B migration by the interstitial mechanism in Co (P63/mmc) (ferromagnetic, at the highest saddle for diffusion in three dimensions, B next to 3 Co) was studied in RPBE, where its d_min(B-Co) equals 1.82 Å, its separation of the boron atom from the closest ideal B-neighboring cobalt lattice site equals 1.45 Å and its B jump distance equals 2.03 Å.

Within PBEsol on HSE06 geometries, a vacant N site in α-GaN (charge 0, spin 1/2, about Cs symmetry, nucleus: Ga with 4 N at 1.94 to 1.95 Å, 3.2 Å from the atom with the most spin) (remark: the isotropic part lacks core polarization) is found to have an isotropic hf interaction constant a of ⁶⁹Ga of 76.2 MHz and an axial hyperfine coupling constant b of ⁶⁹Ga (with A∥ = a + 2b) of 4.17 MHz.